Calculated properties

r²SCAN run on AuIn4 (Ccce) finished: absorption cross section per particle volume (C_abs/V) for a small sphere immersed in water, 400 to 700 nm = 7.0 μm²/μm³, absorption cross section per particle volume (C_abs/V) for a small sphere immersed in water, 700 to 1350 nm = 2.0 μm²/μm³
r²SCAN run on SrLa2Ga6 (P6/mmm) finished: absorption cross section per particle volume (C_abs/V) for a small sphere immersed in water, 400 to 700 nm = 14 μm²/μm³, absorption cross section per particle volume (C_abs/V) for a small sphere immersed in water, 700 to 1350 nm = 6.9 μm²/μm³
r²SCAN run on Ta2CrMn (Fm-3m) finished: absorption cross section per particle volume (C_abs/V) for a small sphere immersed in water, 400 to 700 nm = 7.9 μm²/μm³, absorption cross section per particle volume (C_abs/V) for a small sphere immersed in water, 700 to 1350 nm = 5.2 μm²/μm³
r²SCAN run on TiV3C (titanium vanadium carbide) (Pnma) finished: absorption cross section per particle volume (C_abs/V) for a small sphere immersed in water, 400 to 700 nm = 11 μm²/μm³, absorption cross section per particle volume (C_abs/V) for a small sphere immersed in water, 700 to 1350 nm = 4.2 μm²/μm³
r²SCAN run on Y2Rh3Sn5 intermetallic (Cmc2_1) finished: absorption cross section per particle volume (C_abs/V) for a small sphere immersed in water, 400 to 700 nm = 14 μm²/μm³, absorption cross section per particle volume (C_abs/V) for a small sphere immersed in water, 700 to 1350 nm = 6.6 μm²/μm³
r²SCAN run on TiCoIrGe (titanium cobalt iridium germanide) (I-4m2) finished: absorption cross section per particle volume (C_abs/V) for a small sphere immersed in water, 400 to 700 nm = 8.3 μm²/μm³, absorption cross section per particle volume (C_abs/V) for a small sphere immersed in water, 700 to 1350 nm = 2.7 μm²/μm³
r²SCAN run on Au5Ge2Sb2 (C2/m) finished: absorption cross section per particle volume (C_abs/V) for a small sphere immersed in water, 400 to 700 nm = 16 μm²/μm³, absorption cross section per particle volume (C_abs/V) for a small sphere immersed in water, 700 to 1350 nm = 4.0 μm²/μm³
r²SCAN run on La2PdZn (P21/m) finished: absorption cross section per particle volume (C_abs/V) for a small sphere immersed in water, 400 to 700 nm = 26 μm²/μm³, absorption cross section per particle volume (C_abs/V) for a small sphere immersed in water, 700 to 1350 nm = 5.1 μm²/μm³
r²SCAN run on NiPt3 intermetallic (R-3m) finished: absorption cross section per particle volume (C_abs/V) for a small sphere immersed in water, 400 to 700 nm = 13 μm²/μm³, absorption cross section per particle volume (C_abs/V) for a small sphere immersed in water, 700 to 1350 nm = 2.4 μm²/μm³
r²SCAN run on Ti5Ga (P-62m) finished: absorption cross section per particle volume (C_abs/V) for a small sphere immersed in water, 400 to 700 nm = 13 μm²/μm³, absorption cross section per particle volume (C_abs/V) for a small sphere immersed in water, 700 to 1350 nm = 3.6 μm²/μm³
r²SCAN run on PdGaAl (F-43m) finished: absorption cross section per particle volume (C_abs/V) for a small sphere immersed in water, 400 to 700 nm = 32 μm²/μm³, absorption cross section per particle volume (C_abs/V) for a small sphere immersed in water, 700 to 1350 nm = 1.0 μm²/μm³
r²SCAN run on ErCoC2 (erbium cobalt carbide) (Amm2) finished: absorption cross section per particle volume (C_abs/V) for a small sphere immersed in water, 400 to 700 nm = 12 μm²/μm³, absorption cross section per particle volume (C_abs/V) for a small sphere immersed in water, 700 to 1350 nm = 8.6 μm²/μm³
r²SCAN run on NbCo3B2 (P6/mmm) finished: absorption cross section per particle volume (C_abs/V) for a small sphere immersed in water, 400 to 700 nm = 13 μm²/μm³, absorption cross section per particle volume (C_abs/V) for a small sphere immersed in water, 700 to 1350 nm = 3.2 μm²/μm³
r²SCAN run on NiCu3Al4 (P4/mmm) finished: absorption cross section per particle volume (C_abs/V) for a small sphere immersed in water, 400 to 700 nm = 12 μm²/μm³, absorption cross section per particle volume (C_abs/V) for a small sphere immersed in water, 700 to 1350 nm = 3.6 μm²/μm³
r²SCAN run on TaMo3Ga2C2 (tantalum molybdenum gallium carbide) (P3m1) finished: absorption cross section per particle volume (C_abs/V) for a small sphere immersed in water, 400 to 700 nm = 13 μm²/μm³, absorption cross section per particle volume (C_abs/V) for a small sphere immersed in water, 700 to 1350 nm = 4.7 μm²/μm³
r²SCAN run on ScRhInAl4 intermetallic (P4/mmm) finished: absorption cross section per particle volume (C_abs/V) for a small sphere immersed in water, 400 to 700 nm = 14 μm²/μm³, absorption cross section per particle volume (C_abs/V) for a small sphere immersed in water, 700 to 1350 nm = 6.4 μm²/μm³